cubic Hf1 Ni1 Si1 (F4̄3m), (110) surface, 8.1 Å slab / RPBE (remark: doubtful: it includes the strain energy of another functional's geometry) / γ_surf 2.14 J/m2
FeB-type hafnium monosilicide (Pnma), (100) surface, 10.2 Å slab / PBEsol / γ_surf 2.69 J/m2
KCdSb (P4/nmm), (100) surface, 11.9 Å film / PBEsol / γ_surf 0.38 J/m2
monoclinic Ge1 Si1 Ti1 (C2/c), (010) surface, 4.2 Å slab / PBE (remark: doubtful: it includes the strain energy of another functional's geometry) / γ_surf 1.40 J/m2
monoclinic C1 Ge1 Si4 (Cm), (010) surface, 3.6 Å slab / LDA (remark: doubtful: it includes the strain energy of another functional's geometry) / γ_surf 1.13 J/m2
hexagonal C2 Hf1 Si1 (P6₃mc), (112̄0) surface, 8.3 Å slab / LDA (remark: doubtful: it includes the strain energy of another functional's geometry) / γ_surf 1.72 J/m2
orthorhombic ordered NbAs₀.₅P₀.₅ (Imm2), (010) surface, 5.1 Å slab / PBE (remark: doubtful: it includes the strain energy of another functional's geometry) / γ_surf 2.47 J/m2
W2MoSi6 (C222), (001) surface, 6.6 Å film / LDA (remark: doubtful: it includes the strain energy of another functional's geometry) / γ_surf 2.40 J/m2
orthorhombic Hf1 S3 Sn1 (Pnma), (010) surface, 7.4 Å slab / PBEsol / γ_surf 0.59 J/m2
Al4P2AsSb (R3m), (11-20) surface, 6.1 Å film / r²SCAN / γ_surf 0.84 J/m2
Cu2Sb-type manganese aluminum germanide, (100) surface, 7.7 Å slab / PET-OMat-S (machine-learned potential) / γ_surf 1.33 J/m2
CsGaS₂-mC16 (C2/c), (001) surface, 13.8 Å slab / MACE-MPA-0+D3(BJ) (machine-learned potential) / γ_surf 0.53 J/m2